Calculations on Zn substituting for Mn in Sr3MnN3 [Cmcm] (1 in 4) with CAM-B3LYP yield a calculated widest gap near the Fermi level of 4.068 eV, a calculated gap between filled and empty levels of 4.068 eV, a net spin moment of the cell of 3 μB and a largest spin moment on one atom of 1.797 μB.

Calculations on tetragonal InNp$_2$Pd$_2$ [P4/mbm] with PBEsol (remark: not the ground state) yield a density of states within about 0.4 eV of the Fermi level of 2.908 states/eV per atom, a spin polarisation near the Fermi level of 78.24 % and a largest spin moment on one atom of 3.420 μB.